Simulation summary

When Mo2S3Se (space group P1, triclinic) is calculated with HSE06+D3, the average volume per atom is 18.3 A^3/atom.

We ran GGA-PBEsol on Sr2LaF8 (space group Immm) and found that its average volume per atom is 13.6 A^3/atom.